Simulation summary

Calculations on neutral Mg on the Sn site (site 1 of 2) in orthorhombic CsRbMgSn [#38] (32-atom simulation cell, with respect to the elemental phases) with DFT (r2SCAN) yield a defect formation energy of 2.1 eV.

Calculations on trigonal HfZr$_{2}$Co$_{3}$ [#164] with hybrid DFT (HSE06) yield an electronic DOS in a window of about ±0.4 eV centered on the Fermi energy of 0.372 states/eV per atom and a spin polarisation of the electronic states near the Fermi level of 50.49 %.

Calculations on a Sr-on-Ba substitution in tetragonal BaZn$_{2}$GeSi [#107] (1 out of 5) with DFT-PBEsol yield an electronic DOS in a window of about ±0.4 eV centered on the Fermi energy of 0.197 states/eV per atom.

Calculations on a monoclinic InGa$_{3}$N$_{2}$As$_{2}$(010) slab [#8] (thickness t = 5.4 Å) with r²SCAN+D3(BJ) yield an EA of 4.5 eV.

Calculations on rhombohedral MgNi$_{2}$AsO$_{6}$ [#146] with AM05 yield an electronic DOS in a window of about ±0.4 eV centered on the Fermi energy of 0.336 states/eV per atom, a spin polarisation of the electronic states near the Fermi level of 38.10 % and a maximum site-projected spin moment of 1.248 Bohr magnetons.

With DFT (r2SCAN), we obtain for monoclinic Sn$_{5}$GeSi$_{4}$ [#8] a cell length a of 7.393 Å, a cell parameter along the b axis of 21.24 Å and a c-axis lattice parameter of 4.280 Å.

With DFT-PBEsol, we obtain for the (11-20) surface of Ba4Rh2AuZn [P-6m2] (6.8 Å film) (remark: doubtful) an electronic DOS in a window of about ±0.2 eV centered on the Fermi energy of 0.669 states/eV per atom.

With DFT (r2SCAN), we obtain for a (10-11) film of PtAg2 (about 11 Å thick ({511} on the underlying cubic axes), with Au for the outermost Ag) an electronic DOS in a window of about ±0.2 eV centered on the Fermi energy of 0.365 states/eV per atom.